Task: estimate the HSE12s result for a (001) film of CdHfF6 (about 8 Å thick, with H for the outermost F).
Answer: ionization energy 8.04 eV

Q: What does PET-OMAD-S (machine-learned potential) give for V5Mo4Rh (space group P4/mmm)?
A: The E<sub>f</sub> is -0.18 eV atom⁻¹.